Task: estimate the PBEsol+SOC result for Pt_Au (site 1 of 3) in ScAu3O6 in #2 (1 in 9) (remark: doubtful: the moment doesn't fit the electron count, so bands are partly filled on this k-mesh).
Answer: M_tot per cell 0.788 μB, largest local spin magnetic moment μ_spin 0.331 μB and maximum absolute m_orb over all atomic sites 0.193 μB

Task: estimate the DFT-PBEsol result for neutral v_Cl (site 2 of 2) in Fr4AuCl3 in #65 (32-atom cell).
Answer: M_tot per cell 1 μB and largest local spin magnetic moment μ_spin 0.018 μB

Q: What does DFT-r2SCAN give for Si_P (3-fold site) in Ca3Cu2Zn2P4 in #164 (1 in 12) (remark: doubtful)?
A: The M_tot per cell is 0.249 μB and the largest local spin magnetic moment μ_spin is 0.025 μB.

Q: What does TM give for Se_N in AgCNS in #58 (1 in 8)?
A: The M_tot per cell is 1 μB and the largest local spin magnetic moment μ_spin is 0.324 μB.

Q: What does DFT-r2SCAN give for neutral v_Te in FePTe in #14 (36-atom cell)?
A: The M_tot per cell is 2 μB and the largest local spin magnetic moment μ_spin is 1.101 μB.

Task: estimate the vdW-DF2 result for S_N (site 3 of 7) in ScGa3Al3N7 in #8 (1 in 21).
Answer: M_tot per cell 0.995 μB and largest local spin magnetic moment μ_spin 0.141 μB

Task: estimate the DFT-r2SCAN result for Ce substituting for V in CaV2O5 in Pmmn (1 in 8).
Answer: M_tot per cell 1 μB and largest local spin magnetic moment μ_spin 0.704 μB

Q: What does DFT (LDA) give for Ge_P in KPO2H2 in #15 (1 in 4)?
A: The M_tot per cell is 1 μB and the largest local spin magnetic moment μ_spin is 0.240 μB.

Q: What does DFT-r2SCAN give for Mn substituting for Li (site 2 of 2) in Li6CoO4 in P42/nmc (4.17% Mn)?
A: The M_tot per cell is 16 μB and the largest local spin magnetic moment μ_spin is 3.595 μB.

Q: What does HLE17 give for P_O in Cs4RhO4 in #12 (1 in 16)?
A: The M_tot per cell is 9 μB and the largest local spin magnetic moment μ_spin is 1.575 μB.

Q: What does DFT-HSE06 give for Ga substituting for Pb in MgRuPb2O6 in C2/m (1 in 6)?
A: The M_tot per cell is 7 μB and the largest local spin magnetic moment μ_spin is 1.666 μB.

Task: estimate the revTPSS result for Pt_Cr in MgCr2O4 in #141 (1 in 8).
Answer: M_tot per cell 2.001 μB and largest local spin magnetic moment μ_spin 2.752 μB

Task: estimate the DFT-r2SCAN result for neutral v_Cd (next to 2 S, 1 Se and 1 Te) in Cd6S2Se3Te in #157 (36-atom cell) (remark: doubtful: the moment doesn't fit the electron count, so bands are partly filled on this k-mesh).
Answer: M_tot per cell 1.25 μB and largest local spin magnetic moment μ_spin 0.457 μB

Task: estimate the rVV10 result for S_Cl (site 3 of 3) in ReCl3 in #166 (1 in 18).
Answer: M_tot per cell 1 μB and largest local spin magnetic moment μ_spin 0.322 μB

Q: What does DFT-r2SCAN give for Sr substituting for Gd in GdVO4 in I41/amd (1 in 6)?
A: The M_tot per cell is 34 μB and the largest local spin magnetic moment μ_spin is 6.935 μB.

Q: What does rVV10 give for As substituting for Ge in orthorhombic CuGeO3 in Pmma (1 in 8) (remark: not the ground state)?
A: The M_tot per cell is 7 μB and the largest local spin magnetic moment μ_spin is 0.613 μB.

Q: What does DFT-r2SCAN give for neutral v_Bi in SrBi2O6 in #193 (36-atom cell)?
A: The M_tot per cell is 5 μB and the largest local spin magnetic moment μ_spin is 0.793 μB.

Task: estimate the DFT-HSE06 result for Au_Co (site 1 of 5) in Fe3Co5 in #156 (20% Au) (remark: doubtful).
Answer: M_tot per cell 17.51 μB

Task: estimate the r2SCAN+D3(BJ)-ATM result for Re_Ta in wolframite-type ScTaO4 in #13 (1 in 4).
Answer: M_tot per cell 2 μB

Task: estimate the DFT-PBEsol result for Sc_Sr in SrH2O2 in #62 (1 in 8) (remark: doubtful: the cell isn't fully relaxed).
Answer: M_tot per cell 0.938 μB and largest local spin magnetic moment μ_spin 0.033 μB

Task: estimate the DFT-HSE06 result for Cl_Se (site 2 of 3) in Cd7Se6Te in #119 (1 in 12) (remark: doubtful: a missing or small moment may come from starting with too little spin, or none).
Answer: M_tot per cell 0.000 μB and largest local spin magnetic moment μ_spin 0.000 μB

Task: estimate the r2SCAN+rVV10 result for neutral v_As (site 2 of 7) in ordered In0.875Ga0.125P0.125As0.875 in #1 (32-atom cell) (remark: doubtful).
Answer: M_tot per cell 0.444 μB and largest local spin magnetic moment μ_spin 0.055 μB

Task: estimate the GAM result for Ge_Al (site 2 of 2) in ScAl2B3N6 in #8 (1 in 6).
Answer: M_tot per cell 1 μB and largest local spin magnetic moment μ_spin 0.297 μB

Task: estimate the DFT-r2SCAN result for Mo_Ta (site 2 of 3) in Ta3MnGa2C2 in #156 (1 in 12) (remark: doubtful).
Answer: M_tot per cell 11.77 μB

Q: What does DFT-r2SCAN give for Cr_Al in tialite (Al2TiO5) (8.33% Cr)?
A: The M_tot per cell is 3 μB and the largest local spin magnetic moment μ_spin is 2.470 μB.

Task: estimate the TASK result for Ta_W in WN2 in #227 (1 in 8) (remark: doubtful).
Answer: M_tot per cell 0.183 μB and largest local spin magnetic moment μ_spin 0.019 μB

Q: What does DFT-r2SCAN give for a neutral Al-on-As antisite in Ga3AlP2As2 in Cmm2 (32-atom cell) (remark: doubtful: the moment doesn't fit the electron count, so bands are partly filled on this k-mesh)?
A: The M_tot per cell is 0.889 μB and the largest local spin magnetic moment μ_spin is 0.136 μB.

Q: What does DFT-HSE06 give for Na_Ti in BaTiO3 in #38 (1 in 8)?
A: The M_tot per cell is 3 μB.

Task: estimate the r2SCAN+D3(BJ)-ATM result for Te substituting for I (next to 1 Li and 2 Sc) in LiScI4 in C2/m (1 in 24).
Answer: M_tot per cell 1 μB and largest local spin magnetic moment μ_spin 0.508 μB

Task: estimate the optB88-vdW result for Au_Co in Mn2CoAl in #216 (1 in 8) (remark: doubtful: the moment doesn't fit the electron count, so bands are partly filled on this k-mesh).
Answer: M_tot per cell 41.81 μB and largest local spin magnetic moment μ_spin 2.824 μB

Task: estimate the DFT-PBEsol result for neutral Ti_Be in BeTi in #221 (64-atom cell) (remark: doubtful: the moment doesn't fit the electron count, so bands are partly filled on this k-mesh).
Answer: M_tot per cell 1.147 μB and largest local spin magnetic moment μ_spin 0.520 μB

Task: estimate the r2SCAN+rVV10 result for neutral Cu_i in LaCrF6 in #225 (32-atom cell).
Answer: M_tot per cell 13 μB and largest local spin magnetic moment μ_spin 2.538 μB